First-principles data

Au (gold) [Fm-3m], free-standing (111) slab, 0.71 nm thick,, 3 atomic layers thick, top surface covered by an ordered chlorine overlayer at 6.8 atoms nm⁻² by r2SCAN (remark: not checked against measurements; the adsorbed atoms are so close that they probably repel and overlap) => adsorption energy per Cl atom (against ½ Cl2, negative if bound, without zero-point energy) -0.65 eV